SevenNet-l3i5 (machine-learned potential) predicts that HfInS2 (space group R-3m) has a volume of 24.5 Å³/atom.
PET-OMAD-S+D3(BJ) (machine-learned potential) predicts that Rb3K2AgSb2 (space group R-3m) has a shear modulus (Hill average) of 8.68 GPa, a Young's modulus (Hill average) of 22.44 GPa, an elastic constant C11 of 35.84 GPa, an elastic constant C12 of 12.84 GPa, an elastic constant C13 of 5.80 GPa and an elastic constant C33 of 41.65 GPa.